ZrCoH3 [Cmcm]
functional: DFT (PBE)
V/N: 7.9 Å3/atom

MnIr2S4 [Fd-3m]
functional: r2SCAN meta-GGA
V/N: 18.2 Å3/atom

MnFe4F15 [C2]
functional: r2SCAN+U
V/N: 12.7 Å3/atom

Tb3Ni2Sb2As [R3m]
functional: r2SCAN meta-GGA
V/N: 22.0 Å3/atom

CaRu4B4 [P42/n]
functional: DFT (PBE)
V/N: 12.5 Å3/atom

Ti3B4 [Immm]
functional: DFT (PBE)
V/N: 9.7 Å3/atom

Ba2BeBiN [Cmcm]
functional: r2SCAN+rVV10
V/N: 31.8 Å3/atom

Cd2SiS4 [I-42m]
functional: r2SCAN meta-GGA
V/N: 24.8 Å3/atom